bare Mo(110), reaction MoCl5 → MoCl4* + Cl* at a full inhibitor layer of N,N-dimethylaniline (bound by PhNMe2 → C8H10N* + ½ H2; 2.0 per nm²), less one molecule per cell,, 1.54 nm² cell; r²SCAN+rVV10 (remark: not checked against measurements; other bonds change too); reaction energy with the products still adsorbed, referenced to the separated reactants: -7.68 eV